Computed values

When Fe2PdPt (space group I-4m2) is calculated with RPA@PBEsol (remark: doubtful: it includes the strain energy of another functional's geometry), the ΔH_mix relative to FePt (I41/amd) and FePd (I41/amd) is -12.63 meV/atom.